Simulation summary

r²SCAN+U+rVV10 predicts that NiSe2O7 [No. 15] has a calculated smallest valence-to-conduction band separation at the same k-point of 3.29 eV.
HSE06 gives GaZn2RbS4 [No. 15] a calculated smallest valence-to-conduction band separation at the same k-point of 3.52 eV.
HSE06 gives Sb3SeBr7 [No. 156] a calculated smallest valence-to-conduction band separation at the same k-point of 2.54 eV and a calculated E_g (with SOC) of 2.21 eV.
HSE06 predicts that CeTbSe3 [Fddd] (remark: 4f levels left out) has a calculated smallest valence-to-conduction band separation at the same k-point of 2.33 eV and a calculated E_g (with SOC) of 2.14 eV.